| compound | space group | case | functional | remark | N↑ − N↓ in the atom's Voronoi cell [electrons] |
|---|---|---|---|---|---|
| HfO2 | Pca21, No. 29 | Zr(Hf)-F(O) pair, charge 0, spin 1/2, on the O site with 3 Hf at a mean 2.10 Å, about C1 symmetry, nucleus: Hf with 7 O at 2.05 to 2.23 Å, 3.38 Å from the atom with the most spin | PBEsol on HSE06 geometries | the electron may be partly the host's own | 0.028 |
| 4H-SiC | - | Ti(Si)-O(C) pair, 4H polytype, charge -1, spin 1/2, on the hexagonal site of C and the quasi-cubic site of Si, about Cs symmetry, nucleus: C with 3 Si at 1.84 to 1.85 Å and 1 Ti at 2.07 Å, 2.07 Å from the atom with the most spin, mean of 2 alike | r²SCAN on HSE06 geometries | - | 0.015 |